When the reaction Ru(dmbd)(CO)3(g) + 17/2 O2(g) → Ru(s) + 6 CO2(g) + 3 CO(g) + 5 H2O(g) (dmbd: 2,3-dimethylbutadiene) is calculated with ωB97M(2) with measured sublimation enthalpies (remark: the same calculation in ωB97M-V missed its lab check), the enthalpy of reaction at 298 K is -34.48 eV.